Simulation summary

RPBE predicts that diffusion of fluorine in bulk copper (remark: the same calculation in r2SCAN missed its lab check) has an energy of the substitutional F above the most stable state of F there of 0.00 eV, an energy of the pair of substitutional F and a vacancy on Cu sites above the most stable state of F there of 0.40 eV and an energy of the interstitial F above the most stable state of F there of 0.87 eV.

r2SCAN gives intergranular fluorine diffusion along the Σ3(112)[1-10] symmetrical tilt boundary in fcc rhodium (remark: this method missed its lab check) an energy of the substitutional F above the most stable state of F there of 0.00 eV, an energy of the pair of substitutional F and a vacancy on Rh sites above the most stable state of F there of 0.87 eV and an energy of the interstitial F above the most stable state of F there of 0.40 eV.

RPBE gives F diffusion along the Σ5 (001) twist grain boundary in bcc Mo (remark: the same calculation in r2SCAN missed its lab check) an energy of the substitutional F above the most stable state of F there of 0.38 eV and an energy of the interstitial F above the most stable state of F there of 0.00 eV.